{"formula": "m-HfO₂ (001) slab in vacuum (P21/c, 6 cation layers)", "case": "bare slab, in-plane cell relaxed, areas from the unrelaxed cell", "xc": "r2SCAN+rVV10", "remark": "not checked against measurements", "average Bader charge per cation in cation layer 1 from each surface, both sides averaged [e]": 2.59, "average Bader charge per cation in cation layer 2 from each surface, both sides averaged [e]": 2.65, "average Bader charge per cation in cation layer 3 from each surface, both sides averaged [e]": 2.65}
{"formula": "the gas-phase dissociative electron attachment e⁻ + MoCl3(OiPr) → MoCl3 + OiPr⁻", "xc": "ωB97M-V//ωB97X-D3(BJ)", "remark": "not checked against measurements", "thermochemical threshold Eth(0 K) [eV]": 1.62}